First-principles data

HSE06 hybrid DFT predicts that Y on the Li site (Y_Li) in ferroelectric NbLiO3 (R3c, No. 161) has a nearest-neighbour distance dNN of Y (neighbour: O), charge +2 of 2.16 angstrom, an off-center displacement of Y (charge state +2) of 0.31 angstrom, a nearest-neighbour distance dNN of Y (neighbour: O), charge +1 of 2.15 angstrom and an off-center displacement of Y (charge state +1) of 0.26 angstrom. DD-RSH-CAM predicts that Y on Ce's site in ceria (CeO2) (Fm-3m) has a nearest-neighbour distance dNN of Y (neighbour: O), charge +3 of 2.18 angstrom, an off-center displacement of Y (charge state +3) of 0.40 angstrom, a nearest-neighbour distance dNN of Y (neighbour: O), charge +2 of 2.19 angstrom, an off-center displacement of Y (charge state +2) of 0.36 angstrom, a nearest-neighbour distance dNN of Y (neighbour: O), charge +1 of 2.25 angstrom and an off-center displacement of Y (charge state +1) of 0.26 angstrom. HSE06 hybrid DFT gives Y on the Zr site (Y_Zr) in monoclinic ZrO2 (P21/c, No. 14) (remark: this charge state isn't settled) a nearest-neighbour distance dNN of Y (neighbour: O), charge +1 of 2.18 angstrom, an off-center displacement of Y (charge state +1) of 0.19 angstrom, a nearest-neighbour distance dNN of Y (neighbour: O), charge -1 of 2.18 angstrom and an off-center displacement of Y (charge state -1) of 0.04 angstrom. HSE06 hybrid DFT predicts that Y on the Si site (Y_Si) in HfSiO4 (I41/amd, No. 141) (remark: this charge state isn't settled) has a nearest-neighbour distance dNN of Y (neighbour: O), charge +3 of 1.98 angstrom, an off-center displacement of Y (charge state +3) of 1.54 angstrom, a nearest-neighbour distance dNN of Y (neighbour: O), charge +2 of 2.02 angstrom, an off-center displacement of Y (charge state +2) of 1.35 angstrom, a nearest-neighbour distance dNN of Y (neighbour: O), charge +1 of 2.01 angstrom and an off-center displacement of Y (charge state +1) of 0.66 angstrom. HSE06 hybrid DFT gives Y on the Zr site (Y_Zr) in orthorhombic ZrPbO3 (remark: this charge state isn't settled) a nearest-neighbour distance dNN of Y (neighbour: O), charge +1 of 2.18 angstrom, an off-center displacement of Y (charge state +1) of 0.05 angstrom, a nearest-neighbour distance dNN of Y (neighbour: O), charge -1 of 2.17 angstrom and an off-center displacement of Y (charge state -1) of 0.02 angstrom. HSE06 hybrid DFT gives Y on the Be site (Y_Be) in bromellite (BeO) a nearest-neighbour distance dNN of Y (neighbour: O), charge +1 of 2.03 angstrom, an off-center displacement of Y (charge state +1) of 0.04 angstrom, a nearest-neighbour distance dNN of Y (neighbour: O), charge 0 of 2.06 angstrom, an off-center displacement of Y (charge state 0) of 0.17 angstrom, a nearest-neighbour distance dNN of Y (neighbour: O), charge -1 of 2.04 angstrom and an off-center displacement of Y (charge state -1) of 0.33 angstrom. HSE06 hybrid DFT gives Y on the La site (Y_La) in A-La2O3 (remark: this charge state isn't settled) a nearest-neighbour distance dNN of Y (neighbour: O), charge +2 of 2.18 angstrom, an off-center displacement of Y (charge state +2) of 0.34 angstrom, a nearest-neighbour distance dNN of Y (neighbour: O), charge -2 of 2.19 angstrom and an off-center displacement of Y (charge state -2) of 0.11 angstrom. DD-RSH-CAM gives Y on the Ge site (Y_Ge) in α-quartz GeO2 a nearest-neighbour distance dNN of Y (neighbour: O), charge +3 of 1.99 angstrom, an off-center displacement of Y (charge state +3) of 1.97 angstrom, a nearest-neighbour distance dNN of Y (neighbour: O), charge 0 of 2.04 angstrom, an off-center displacement of Y (charge state 0) of 0.79 angstrom, a nearest-neighbour distance dNN of Y (neighbour: O), charge -1 of 2.08 angstrom and an off-center displacement of Y (charge state -1) of 0.23 angstrom. r2SCAN meta-GGA gives Y on the Ga site (Y_Ga) in β-Ga2O3 (C2/m, No. 12) (4i Wyckoff site, 6 O neighbours, mean distance 2.00 Å) (remark: this charge state isn't settled) a nearest-neighbour distance dNN of Y (neighbour: O), charge +1 of 2.14 angstrom and an off-center displacement of Y (charge state +1) of 0.23 angstrom. r2SCAN meta-GGA gives Y on the Sr site (Y_Sr) in tausonite (TiSrO3) a nearest-neighbour distance dNN of Y (neighbour: O), charge +1 of 2.37 angstrom and an off-center displacement of Y (charge state +1) of 0.20 angstrom. HSE06 hybrid DFT gives Y on the Si site (Y_Si) in α-quartz SiO2 (P3221, No. 154) a nearest-neighbour distance dNN of Y (neighbour: O), charge +1 of 2.06 angstrom, an off-center displacement of Y (charge state +1) of 1.57 angstrom, a nearest-neighbour distance dNN of Y (neighbour: O), charge -1 of 2.06 angstrom and an off-center displacement of Y (charge state -1) of 0.24 angstrom. DD-RSH-CAM predicts that Y on the Hf site (Y_Hf) in ordered Hf0.5Zr0.5O2 (Cmmm, No. 65) has a nearest-neighbour distance dNN of Y (neighbour: O), charge +1 of 2.11 angstrom, an off-center displacement of Y (charge state +1) of 0.38 angstrom, a nearest-neighbour distance dNN of Y (neighbour: O), charge 0 of 2.16 angstrom, an off-center displacement of Y (charge state 0) of 0.15 angstrom, a nearest-neighbour distance dNN of Y (neighbour: O), charge -1 of 2.21 angstrom and an off-center displacement of Y (charge state -1) of 0.01 angstrom. DD-RSH-CAM predicts that Y on the Hf site (Y_Hf) in monoclinic HfO2 has a nearest-neighbour distance dNN of Y (neighbour: O), charge +1 of 2.16 angstrom, an off-center displacement of Y (charge state +1) of 0.19 angstrom, a nearest-neighbour distance dNN of Y (neighbour: O), charge -1 of 2.15 angstrom and an off-center displacement of Y (charge state -1) of 0.04 angstrom. DD-RSH-CAM gives Y on the Dy site (Y_Dy) in C-type Dy2O3 (lattice site of multiplicity 8 and Wyckoff letter a, bonded to 6 O, bond lengths averaging 2.28 Å) (remark: this charge state isn't settled) a nearest-neighbour distance dNN of Y (neighbour: O), charge -2 of 2.26 angstrom and an off-center displacement of Y (charge state -2) of 0.20 angstrom. r2SCAN meta-GGA predicts that Y on the Sc site (Y_Sc) in bixbyite Sc2O3 (24d Wyckoff site with 6 oxygen neighbors, average site–O distance 2.12 Å) (remark: this charge state isn't settled) has a nearest-neighbour distance dNN of Y (neighbour: O), charge +1 of 2.14 angstrom and an off-center displacement of Y (charge state +1) of 0.03 angstrom.